DFT results

We ran r2SCAN on BaS4W [I41/a] and found that its r2SCAN-calculated ε_inf is 5.13.